r2SCAN+rVV10 gives a single Ne atom on free-standing graphene with a divacancy whose 4 edge carbons are substituted by N (translocation transition state) a sheet deformation energy of 0.98 eV and a net spin magnetisation of 0.00 μB.

r2SCAN+rVV10 predicts that single Y atom on freestanding InSe monolayer with one Se vacancy in the top Se layer (saddle-point geometry for through-sheet diffusion) has a deformation energy of the sheet of 3.16 eV.